formula	space group	experimental value	theory	result
tetragonal PbRu2Pu3	#123	-	PBE	largest atomic magnetic moment 5.52 μB; volume magnetization μ_0M 0.76 T; magnitude of the spin polarisation of the Fermi-level density of states 64 %; magnetic energy difference ΔE = E_other − E_FM (lowest-energy other order) -1 meV per magnetic atom
1T-NiTe2	P-3m1	formation enthalpy = -21 kcal/mol (298 K)	r2SCAN+rVV10	formation energy per atom -0.2 eV per atom